* gamma-silicon nitride: HSE06 computed maximum bandgap in the neighbourhood of the Fermi energy 4.663 eV, computed E$_{LUMO}$ − E$_{HOMO}$ 4.663 eV; vs experimental value: band gap = 4.8 eV (c (cubic))